Formula & System & Functional & Remark & Closest rhodium–sulfur distance, charge state 0 [Å] & Rh dopant offset from the lattice site at q = 0 [Å] \\
\hline
CdI2-type HfS₂ & Rh incorporated on the Hf sublattice & r2SCAN+rVV10 & this charge state isn't settled & 2.40 & 0.03 \\